{"compound": "LN-type ZnTiO3", "system": "at 300 kelvin", "method": "r²SCAN", "phonon frequency below which 50% of the heat is carried [cm⁻¹]": 70, "phonon frequency below which 90% of the heat is carried [cm⁻¹]": 269}
{"compound": "strontium aluminum sulfide (SrAl2S4)", "space_group": "#66", "system": "at 600 kelvin", "method": "r²SCAN", "phonon frequency below which 50% of the heat is carried [cm⁻¹]": 86, "phonon frequency below which 90% of the heat is carried [cm⁻¹]": 272}
{"compound": "PbAc3Ga5O14", "space_group": "P321", "system": "at 300 K", "method": "r²SCAN", "phonon frequency below which 50% of the heat is carried [cm⁻¹]": 52, "phonon frequency below which 90% of the heat is carried [cm⁻¹]": 274}
{"compound": "trippkeite CuAs2O4", "system": "at 300 kelvin", "method": "r²SCAN", "phonon frequency below which 50% of the heat is carried [cm⁻¹]": 153, "phonon frequency below which 90% of the heat is carried [cm⁻¹]": 445}
{"compound": "CaZn2(PO4)2", "space_group": "P-1", "system": "at 600 K", "method": "r²SCAN", "phonon frequency below which 50% of the heat is carried [cm⁻¹]": 45, "phonon frequency below which 90% of the heat is carried [cm⁻¹]": 161}
{"compound": "PrOBr", "space_group": "#129", "system": "at 600 kelvin", "method": "r²SCAN+rVV10", "phonon frequency below which 50% of the heat is carried [cm⁻¹]": 74, "phonon frequency below which 90% of the heat is carried [cm⁻¹]": 390}
{"compound": "rubidium sodium gallium fluoride (Rb2NaGaF6)", "space_group": "#225", "system": "at 300 kelvin", "method": "r²SCAN", "phonon frequency below which 50% of the heat is carried [cm⁻¹]": 50, "phonon frequency below which 90% of the heat is carried [cm⁻¹]": 101}
{"compound": "TaMoN", "space_group": "P4/nmm", "system": "at 600 K", "method": "r²SCAN", "phonon frequency below which 50% of the heat is carried [cm⁻¹]": 123, "phonon frequency below which 90% of the heat is carried [cm⁻¹]": 212}
{"compound": "SbTe", "space_group": "#164", "system": "at 300 kelvin", "method": "r²SCAN+rVV10", "phonon frequency below which 50% of the heat is carried [cm⁻¹]": 39, "phonon frequency below which 90% of the heat is carried [cm⁻¹]": 112}
{"compound": "neodymium bromide (NdBr3)", "space_group": "#63", "system": "at 600 kelvin", "method": "r²SCAN+rVV10", "phonon frequency below which 50% of the heat is carried [cm⁻¹]": 40, "phonon frequency below which 90% of the heat is carried [cm⁻¹]": 112}
{"compound": "calcium magnesium copper phosphide (Ca2Mg2CuP3)", "space_group": "#194", "system": "at 600 kelvin", "method": "r²SCAN", "phonon frequency below which 50% of the heat is carried [cm⁻¹]": 86, "phonon frequency below which 90% of the heat is carried [cm⁻¹]": 189}
{"compound": "Sr4GeN4", "space_group": "#14", "system": "at 300 kelvin", "method": "r²SCAN", "phonon frequency below which 50% of the heat is carried [cm⁻¹]": 40, "phonon frequency below which 90% of the heat is carried [cm⁻¹]": 138}
{"compound": "BaSr2Bi2", "space_group": "P-3m1", "system": "at 300 K", "method": "r²SCAN+rVV10", "phonon frequency below which 50% of the heat is carried [cm⁻¹]": 26, "phonon frequency below which 90% of the heat is carried [cm⁻¹]": 57}
{"compound": "CoMnSeO6", "space_group": "#15", "system": "at 300 kelvin", "method": "r²SCAN+U", "phonon frequency below which 50% of the heat is carried [cm⁻¹]": 103, "phonon frequency below which 90% of the heat is carried [cm⁻¹]": 231}
{"compound": "chromium vanadium oxide (CrVO3)", "space_group": "#161", "system": "at 300 kelvin", "method": "r²SCAN+U", "phonon frequency below which 50% of the heat is carried [cm⁻¹]": 115, "phonon frequency below which 90% of the heat is carried [cm⁻¹]": 266}
{"compound": "BaSi2-type BaGe2", "system": "at 300 kelvin", "method": "r²SCAN", "phonon frequency below which 50% of the heat is carried [cm⁻¹]": 31, "phonon frequency below which 90% of the heat is carried [cm⁻¹]": 63}